Calculated properties

Within ωB97M(2)//PBE0-D3(BJ), the gas-phase reaction Y(OH)3 → Y(OH)2 + OH (remark: not checked against measurements) is found to have a bond strength as the dissociation enthalpy at T = 298 K of 509.9 kJ mol⁻¹. Within ωB97M-V//PBE0-D3(BJ), the gas-phase reaction Cu(allyl)2 → Cu(allyl) + allyl (remark: not checked against measurements) is found to have a bond strength as the dissociation enthalpy at T = 298 K of 135.8 kJ mol⁻¹, a ΔG (298 K, 1 bar) of 87 kJ mol⁻¹, a ΔG (500 K, 1 bar) of 52 kJ mol⁻¹ and a ΔG (700 K, 1 bar) of 17 kJ mol⁻¹. the gas-phase reaction SiH3(NSi2H6) → SiH3 + NSi2H6 (NSi2H6: disilylamido) was studied in r2SCAN-D4//PBE0-D3(BJ) (remark: not checked against measurements), where its bond strength as the dissociation enthalpy at T = 298 K equals 419.6 kJ mol⁻¹. Within PBE0-D3(BJ), the gas-phase reaction LaCl3 → LaCl2 + Cl (remark: not checked against measurements) is found to have a bond strength as the dissociation enthalpy at T = 298 K of 512.7 kJ mol⁻¹ and a ΔS_rxn at 298 K and 1 bar of 125 J/(mol K). the gas-phase reaction Ni(triaz)2 → Ni(triaz) + triaz (triaz: 1,3-diisopropyltriazenido) was studied in PBE0-D3(BJ) (remark: not checked against measurements; a ground state's spin is unsure), where its bond strength as the dissociation enthalpy at T = 298 K equals 313.8 kJ mol⁻¹ and its ΔS_rxn at 298 K and 1 bar equals 237 J/(mol K). the gas-phase reaction Ti(NHMe)4 → Ti(NHMe)3 + NHMe was studied in r2SCAN-D4//PBE0-D3(BJ) (remark: not checked against measurements), where its bond strength as the dissociation enthalpy at T = 298 K equals 334.0 kJ mol⁻¹. the gas-phase reaction GaCl → Ga + Cl was studied in PBE0-D3(BJ) (remark: not checked against measurements), where its bond strength as the dissociation enthalpy at T = 298 K equals 458.6 kJ mol⁻¹ and its ΔS_rxn at 298 K and 1 bar equals 93 J/(mol K). the gas-phase reaction GaEt3(SMe2) → GaEt3 + Me2S was studied in r2SCAN-D4//PBE0-D3(BJ) (remark: this method missed its lab check), where its bond strength as the dissociation enthalpy at T = 298 K equals 59.3 kJ mol⁻¹.